Computed values

When a near-interface V_O–N complex for SiO₂ on polar-face 4H-SiC (0.7 Å into the amorphous SiO2 from interface 2, the C face, (000-1), of 4H-SiC against SiO2) is calculated with HISS (remark: one site in one model; shallow levels aren't counted), the q(EF = E_VBM), 4H-SiC is 1 e and the stable defect charge in the n-type limit (EF = E_CBM) of 4H-SiC is -1 e.